Calculated properties

NbTaCN [Pm], bismuth substitutional on niobium (BiNb) (site 3 of 3), 1 in 6 by DFT-PBEsol -> near-Fermi-level density of states (DOS, window half-width ≈ 0.4 eV) 0.348 states/eV per atom
VW3 [Cmmm], (010) surface, 8.9 Å film by DFT-r2SCAN -> vacuum work function 4.84 eV
NbTiN$_{2}$ [P3m1] by SevenNet-l3i5 (machine-learned potential) -> stiffness matrix element C44 41.61 GPa
C11b NbSi$_{2}$ (001), 8.2 Å film by DFT-PBE -> vacuum work function 4.15 eV [measured: NbSi2 (P6222): work function 4.2 eV]
GeSb$_{2}$Se$_{2}$Te$_{2}$, neutral germanium vacancy (VGe) in a sheet, 28-atom cell by optB88-vdW (remark: doubtful) -> EA 5.38 eV
layered hexagonal AlN (10$\bar{1}$0) [P6$_{3}$/mmc], 8.6 Å film by DFT-PBE -> surface energy σ 1.83 J/m^2
PbSe [Cmcm], 2D sheet, 2 layers by HSEsol -> EA 3.34 eV [measured: PbSe (Fm-3m): electron affinity 4.2 eV]
Pb2SSe [C2/m], Al substituting for Pb (next to 2 S and 4 Se), 25% Al by DFT-r2SCAN -> a-axis length 13.31 Å, b-axis lattice constant 4.035 Å, lattice parameter c 7.680 Å, average distance from the dopant site to its 6 nearest neighbors 2.585 Å, volumetric strain based on volume per atom -9.295 %
rutile SnO$_{2}$ (001) [P4$_{2}$/mnm], 6.5 Å film by rigid-ion Morse (force field) -> surface energy σ 2.42 J/m^2
CrLiS$_{2}$ [C2/m], titanium substitutional on chromium (TiCr), 1 in 8 by DFT-r2SCAN -> net spin magnetic moment per cell 2 Bohr magnetons, maximum local spin moment 2.800 Bohr magnetons
TiCrN2 [P4/mmm], (110) surface, 8.3 Å film by DFT-PBE -> net spin moment 0.68 Bohr magnetons per atom
AlCoRuNb [P4mm] by DFT-r2SCAN -> near-Fermi-level density of states (DOS, window half-width ≈ 0.2 eV) 0.669 states/eV per atom, mean magnitude of the group velocity on the Fermi surface 3.076 10⁵ m/s
W$_{3}$TaTi$_{2}$ [P3m1] by DFT (LDA) (remark: doubtful: it includes the strain energy of another functional's geometry) -> ΔH$_{f}$ -0.06 eV/atom
tetragonal ZrO$_{2}$ (100), 7.2 Å film by DFT-PBE -> ionization potential 5.73 eV
PtNiSi2 [Pmc21] by DFT-r2SCAN -> DOS at the Fermi level 0.214 states/eV per atom
wurtzite BP (10$\bar{1}$0) [P6$_{3}$mc], 11.1 Å film by DFT (LDA) -> EA 4.71 eV
Cu2GaAl2 [P3m1], (11-20) surface, 6.2 Å film by PET-OMat-S (machine-learned potential) -> surface energy σ 0.91 J/m^2
AlGa$_{2}$As$_{2}$Sb [P3m1], zinc substitutional on gallium (ZnGa) (next to 1 As and 3 Sb), 5.56% Zn by DFT-r2SCAN -> a-axis length 4.105 Å, lattice parameter c 10.16 Å, average distance from the dopant site to its 4 nearest neighbors 2.519 Å, volumetric strain based on volume per atom -0.312 %
ZrN (10$\bar{1}$0) [P6$_{3}$/mmc], 11.0 Å film by PET-OMAD-S (machine-learned potential) -> surface energy σ 2.14 J/m^2
TaN [P-6m2] by DFT (LDA) -> ΔH$_{f}$ -1.57 eV/atom [measured: TaN (phase not stated): formation enthalpy -252.3 kJ/mol (298 K)]
IrNbSi (001) [Pnma], 7.3 Å film by DFT-r2SCAN -> surface energy σ 2.93 J/m^2
Nb$_{4}$CaSrBa$_{2}$O$_{12}$ [I4/mmm] by optB86b-vdW -> calculated energy gap 0.00 eV
β-Si$_{3}$N$_{4}$, gallium substitutional on silicon (GaSi), 1 in 12 by PBE+D3(BJ) (remark: doubtful: the moment doesn't fit the electron count, so bands are partly filled on this k-mesh) -> net spin magnetic moment per cell 0.693 Bohr magnetons, maximum local spin moment 0.074 Bohr magnetons
wurtzite CuCl [P63mc], (10-10) surface, 9.9 Å film by DFT-PBE -> ionization potential 5.44 eV